First-principles data

- hydrogen interstitial defect in a-In-Ti-O, In/Ti = 5/1: DD-PBE0 (remark: a learned potential made the glass; not checked against measurements; in r2SCAN it would probably ionise first at some sites) standard deviation over sites of the lowest single-hop migration barrier for H moving between metal atoms, charge state -1 0.32 eV
- chlorine-on-oxygen substitutional defect in amorphous indium-gallium-zinc oxide (In:Ga:Zn molar ratio of 3:2:1): hybrid DFT (HSE06) (remark: a learned potential made the glass; not checked against measurements; a lower hop is often missed; one hop doesn't show how mobile it is; the sites that gave a value needn't be typical) site-to-site standard deviation of the lowest single-hop migration barrier of Cl in charge state +1 1.14 eV